[HSE06] trigonal HfTi2C2N (P3m1, trigonal), (11-20) surface, 9.3 Å film (remark: doubtful: it includes the strain energy of another functional's geometry): surface energy γ = 3.6 J/m²
[HSE12s] Cd3Zn2Se2Te3 (Imm2), (100) surface, 8.7 Å film: theoretical band gap = 2.2 eV
[rev-vdW-DF2] MnAu3 (P63/mmc), (0001) surface, 11.7 Å film (remark: not the ground state): net magnetic moment μ = 1.1 Bohr magnetons per atom
[MVS] YScTa2N4O2 (Cm): average electron effective mass = 0.41 m_e
[PBEsol] tetragonal intermetallic Fe2Ir3Zn (P4/mmm, tetragonal): K_0 = 261 GPa
[r²SCAN+D3(BJ)] Re2SSe2Te (P-1), Cr substituting for Re (next to 3 Re, 1 S, 3 Se and 2 Te), 1 in 12: energy of substitution = 0.0 eV
[HISS] orthorhombic intermetallic Mn5FeCo6 (Cmmm, orthorhombic), (010) surface, 17.9 Å film (remark: doubtful: the cells may be in different spin or electronic states, so their differences needn't come from the stated change): DOS within ~0.2 eV of E_F = 0.215 states/eV per atom, electron spin polarization in an energy window around E_F = 5.61 %, largest local magnetic moment (spin contribution) = 3.999 μ_B
[PBEsol] tetragonal CrNbCN (P4/mmm, tetragonal): a = 3.075 angstrom, c-axis lattice parameter = 4.192 angstrom
[r²SCAN+SOC] Sc2Zr3C4 (C2/m): DOS within ~0.2 eV of E_F = 0.382 states/eV per atom
[r2SCAN] orthorhombic Pb2CdSe2Te (Immm, orthorhombic): formation enthalpy = -0.6 eV per atom
[vdW-DF3-opt2] pyrite-type SiN2: theoretical widest band gap in the vicinity of the Fermi level = 5.092 eV, theoretical E_gap (HOMO-LUMO) = 5.092 eV
[HSEsol] CsAgSnCl6 (P312), (11-20) surface, 10.2 Å film: theoretical minimum direct band gap = 2.643 eV
[PBEsol] Na5InS4 (P21/m), (001) surface, 15.6 Å film: surface energy γ = 0.3 J/m²
[r2SCAN] Ru5Co3 (P3m1), (11-20) surface, 6.6 Å film: net magnetic moment μ = 1.1 Bohr magnetons per atom
[r²SCAN+SOC] Ti2RhN (R-3m), C substituting for N, 1 in 7: DOS within ~0.4 eV of E_F = 0.653 states/eV per atom
[HSE06] Cu2ZnSnSe4 (I-42m), Ag substituting for Cu, 1 in 8: theoretical widest band gap in the vicinity of the Fermi level = 0.596 eV, theoretical E_gap (HOMO-LUMO) = 0.596 eV [measured: undoped Cu2ZnSnSe4 (kesterite): band gap 1.0 eV (direct)]